Computed values

Mg4Zn2S4TeSe in Cm, +1.5% shear strain between [001] and [010] | PBEsol (remark: without LO-TO splitting) | maximum zone-center phonon frequency (no LO-TO splitting) 349 cm-1